First-principles data

Y2PdSn3 in Cm by r²SCAN => mean interband ε2 from 800 to 2500 nm 43
Sr3P in R-3m by r2SCAN+rVV10 => mean interband ε2 from 800 to 2500 nm 11
La2Ir3CuAs4 in P-4m2 by r²SCAN => mean interband ε2 from 800 to 2500 nm 29
HfTi2C in R-3m by r²SCAN => mean interband ε2 from 800 to 2500 nm 36